Calculated properties

Task: estimate the HSE06 hybrid DFT result for the (110) facet of Nb8W (I4/mmm) (film thickness 6.9 Å) (remark: doubtful: it includes the strain energy of another functional's geometry).
Answer: surface energy γ 2.33 J m⁻²

Task: estimate the HSE06 hybrid DFT result for the (101) facet of Mg4ZrAg5 (P4/mmm) (film thickness 12.4 Å) (remark: doubtful: it includes the strain energy of another functional's geometry).
Answer: surface energy γ 1.13 J m⁻²

Task: estimate the PET-MAD-S 1.6 (machine-learned potential) result for the (100) facet of La4Pd2Ag5 (P2/m) (film thickness 14.8 Å).
Answer: surface energy γ 0.91 J m⁻²

Q: What does r2SCAN+SOC give for the (110) facet of Ba5Ga (P4/mmm) (film thickness 8.8 Å) (remark: doubtful: it includes the strain energy of another functional's geometry)?
A: The surface energy γ is 0.35 J m⁻².

Task: estimate the HSE06 hybrid DFT result for the (100) facet of YbFe4Ge2 (P4_2/mnm) (film thickness 7.1 Å) (remark: doubtful: it includes the strain energy of another functional's geometry).
Answer: surface energy γ 1.39 J m⁻²

Task: estimate the HSE06 hybrid DFT result for the (100) facet of AlSnS2 (I4/mcm) (film thickness 7.8 Å) (remark: doubtful: it includes the strain energy of another functional's geometry).
Answer: surface energy γ 0.09 J m⁻²

Q: What does r2SCAN+SOC give for the (100) facet of Ta3Mo5 (I4mm) (film thickness 4.5 Å) (remark: doubtful: it includes the strain energy of another functional's geometry)?
A: The surface energy γ is 2.96 J m⁻².

Q: What does r2SCAN meta-GGA give for the (010) facet of ordered In0.5Al0.5S (Ima2) (film thickness 4.5 Å)?
A: The surface energy γ is 0.51 J m⁻².

Q: What does DFT-LDA give for the (0001) surface of Sc4HfAl2 (R-3m) (21.8 Å film) (remark: doubtful: it includes the strain energy of another functional's geometry)?
A: The surface energy γ is 1.35 J m⁻².

Task: estimate the r2SCAN+rVV10 result for the (10-10) surface of La2CrAl3 (P63/mmc) (9.9 Å film) (remark: doubtful: it includes the strain energy of another functional's geometry).
Answer: surface energy γ 1.18 J m⁻²

Task: estimate the GAM result for the (100) facet of Ca2CdAs2 (Cmc2_1) (film thickness 8.6 Å) (remark: doubtful: it includes the strain energy of another functional's geometry).
Answer: surface energy γ 0.71 J m⁻²

Q: What does MACE-MPA-0 (machine-learned potential) give for the (100) surface of Ti5ZnGa2 (I4/mmm) (9.9 Å film)?
A: The surface energy γ is 1.62 J m⁻².